Computed values

| formula | symmetry | system | method | remark | result |
|---|---|---|---|---|---|
| subsurface interstitial N under the Ti(0001) surface | - | 1.9 N atoms/nm², most stable site 2.15 to 4.3 Å deep | BEEF-vdW on rescaled rev-vdW-DF2 geometries | the same calculation in rev-vdW-DF2 missed its lab check on pure metals; magnetic, but relaxed without spin | absorption energy of N relative to NH₃(g) − 3/2 H₂(g) (negative = exothermic) -2.90 eV; energy relative to the N adatom -0.93 eV |
| hydroxylated monoclinic ZrO₂(001) surface with a bridging OH density of 7.5 nm⁻² | - | reaction O-Hf(C5H5)(NMe2)2* + H2O → O-Hf(C5H5)(NMe2)(OH)* + HNMe2 (co-reactant's ligand exchange; following O-H* + HfCp(NMe2)3 → O-Hf(C5H5)(NMe2)2* + HNMe2; the grafted Hf is bonded to two O and one OH of the surface), 1.07 nm² cell | r²SCAN+rVV10 | - | length of the newly formed Hf-O bond in the product 1.95 Å |
| amorphous In-Ga-Zn oxide (In:Ga:Zn = 3:1:2) | - | hydroxyl's O at interstitial H (charge +1) | r²SCAN with half a core hole | such values missed their lab check; a learned potential made the glass; some sites aren't minima in HSE06; some sites include a lasting rearrangement of the glass | 1σ spread in the O K-edge centroid shift across 29 sites 0.24 eV; shift of the O K-edge absorption centroid relative to the same atom without the defect, mean over the 3 sites bonded to 2 In 1.57 eV; mean O K-edge XAS centroid shift for the 9 sites bonded to 2 In and 1 Zn, relative to the same atom in the defect-free structure 1.43 eV; shift of the O K-edge absorption centroid relative to the same atom without the defect, mean over the 6 sites bonded to 3 In 1.45 eV |
| fluorinated monoclinic HfO2(-111), with 18.3 F per nm² | - | reaction Hf* + 4 F* + en(g) → Hf vacancy + HfF4(en)(g) (en = ethylenediamine) at a top Hf atom (originally bonded to 6 F; already out on the surface, 6.3 Å from its lattice site), in a rebuilt form of the surface, 1.31 nm² cell | rev-vdW-DF2//r²SCAN+rVV10 | not checked against measurements; the surface has many rebuilt forms, and lower ones may exist; the surface is metastable, as it has a lower form | overall energy of reaction per atom etched 0.23 eV |
| Pca2₁ Hf₀.₇₅Zr₀.₂₅O₂ with 6.25% Si on the cation sites | - | stress-free, one quasi-random Hf23Zr7Si2O64 cell, single domain, axis 1 the long one and 3 along the polarization as counted from fluorite | PBEsol | not checked against measurements; uncertain, as one strain is very soft | d33 -3.5 pm/V; d31 -7.0 pm/V; d32 -0.9 pm/V; d15 -12.9 pm/V; d24 11.4 pm/V |
| bilayer of PtSSe (S-Pt-Se from the bottom) on PtS₂ in AbC AcB stacking | - | sites lettered from the bottom, anions in capitals, strained to a common lattice | HSE06 on r²SCAN+rVV10 geometries | not checked against measurements | computed band gap 1.64 eV |
| low quartz (SiO₂) | - | nearest-neighbor Mg_Si–V_O pair, net spin 0 μB at charge 0 and 1 μB at charge -1, in a metastable form at charge 0 | HISS | it has rearranged away from the named sites | mass-weighted lattice relaxation ΔQ between the 0 and -1 charge states 5.76 amu^½ Å; peak atomic displacement for the 0/-1 charge-state pair 0.83 Å |
| gaseous SF6 | - | name: sulfur hexafluoride | G0W0@ωB97X-D3(BJ)//ωB97X-D3(BJ) | not checked against measurements | negative of the energy of occupied level 5 relative to vacuum, counted from the highest, degenerate levels grouped 22.5 eV; negative of the energy of occupied level 6 relative to vacuum, counted from the highest, degenerate levels grouped 26.7 eV; negative of the energy of occupied level 7 relative to vacuum, counted from the highest, degenerate levels grouped 38.8 eV; negative of the energy of occupied level 8 relative to vacuum, counted from the highest, degenerate levels grouped 40.0 eV |
| hexagonal La2O3 | P-3m1 | Hf on La's site next to Sr on La's site, in its lowest form at each charge | r2SCAN | not checked against measurements | (0/-) acceptor level above the valence band 4.01 eV; pressure coefficient of the energy separation from the VBM up to the (0/-1) level 16 meV/GPa; pressure derivative of the (0/-1) level depth below the conduction-band minimum -14 meV/GPa |
| GaN | - | nearest-neighbor Cd_Ga–Ge_Ga pair, charge +1, spin 1/2, about C1 symmetry, nucleus: Ga with 4 N at 1.93 to 1.97 Å, 5.16 Å from the atom with the most spin | HSE06 | the isotropic part lacks core polarization | ⁶⁹Ga A-tensor eigenvalue of least magnitude -13.6 MHz; middle principal value of A(⁶⁹Ga) by magnitude -21.1 MHz; ⁶⁹Ga A-tensor eigenvalue of largest magnitude -21.2 MHz |
| HfZrO₄ | Cmmm | Coᵢ center, in the growth that favours it most, with chemical potentials relative to the elements of 0 eV for Co | r²SCAN with HSE06 band edges | a lower state may be missing; an unsure finite-size correction; not checked against measurements | charge-state +4 formation energy (EF at the VB maximum) -6.55 eV |
| amorphous oxide of In and Ga in the atomic ratio 1:5 | - | O atom (bonded to 3 Ga; 3.35 Å from the defect) at interstitial H (charge -1; as a hydroxyl; nearest metals Ga at 2.6 Å, Ga at 2.7 Å, Ga at 2.8 Å, Ga at 2.9 Å and Ga at 3.0 Å) | HSE06 on r²SCAN geometries | such values missed their lab check; a learned potential made the glass; metals trap two of the electrons, and in HSE06 such forms are almost never as stable as charge +1; includes a lasting rearrangement of the glass | C_Q(¹⁷O) 3.71 MHz |
| alpha-Al₂O₃ | R3̄c | nearest-neighbor Ge_Al–Si_Al pair, charge +1, spin 1/2, about C1 symmetry, nucleus: O with 3 Al at 1.84 to 1.94 Å and 1 Ge at 2.14 Å, 2.14 Å from the atom with the most spin | r²SCAN on HSE06 geometries | this charge is never the stable one | electric quadrupole interaction constant eQV_zz/h of O-17 2.39 MHz; ∫(ρ↑ − ρ↓) dV over the atom's Voronoi cell 0.078 electrons |
| 4H-SiC | - | nearest-neighbor P_C–Sc_Si pair, on the quasi-cubic site of C and the quasi-cubic site of Si, net spin 1 μB at charge +1 and 0 μB at charge 0 | DD-r²SCAN | such values missed their lab check | vertical emission energy for radiative electron capture at charge state +1 2.60 eV; vertical optical ionization energy, electron to the conduction band, initial charge state 0 3.39 eV; Eem for hole capture at q = 0 (vertical, if radiative) 0.11 eV; vertical optical ionization energy, hole to the valence band, initial charge state +1 0.90 eV |
| amorphous oxide of In and Zn in the atomic ratio 1:5 | - | O atom (bonded to 4 Zn; 3.19 Å from the defect) at an O vacancy holding two H (charge +2; as one H on metal and a hydroxyl; the missing O was bonded to 2 In and 2 Zn; nearest metals Zn at 1.9 Å, Zn at 1.9 Å, In at 2.6 Å, In at 2.9 Å and Zn at 3.3 Å) | r2SCAN | such values missed their lab check; a learned potential made the glass | C_Q(¹⁷O) -1.04 MHz; asymmetry ηQ of the quadrupole coupling tensor 0.48 |
| amorphous Ga-Zn oxide (Ga:Zn = 5:1) | - | Ga atom (bonded to 4 O; 3.57 Å from the defect) at interstitial H (charge -1; as H on metal; nearest metals Ga at 1.7 Å, Ga at 1.8 Å, Ga at 2.8 Å, Ga at 3.0 Å and Ga at 3.6 Å) | r2SCAN | such values missed their lab check; a learned potential made the glass; usually not the lowest form at this charge; includes a lasting rearrangement of the glass | nuclear quadrupole coupling constant C_Q of ⁷¹Ga -19.7 MHz; asymmetry ηQ of the quadrupole coupling tensor 0.73 |